Simulation summary

HSEsol gives In3CdCsP4 in Cm, monoclinic a V/N of 27 Å^3/atom.